Calculated properties

formula, space group, functional, reflectance (450 nm) [%], reflectance (550 nm) [%], reflectance (633 nm) [%], reflectance (650 nm) [%]
Zr10Ge7, "P-31m, #162", r2SCAN, 45, 46, 47, 48